First-principles data

Q: What does r2SCAN give for Y₂RuPtC (P4/mmm, #123)?
A: The sizes of spin moments (with spin-orbit coupling, Ru) is 0.16 μB.

Task: estimate the r2SCAN result for FrAgF₃ (I4/mcm, #140).
Answer: sizes of spin moments (with spin-orbit coupling, Ag) 0.42 μB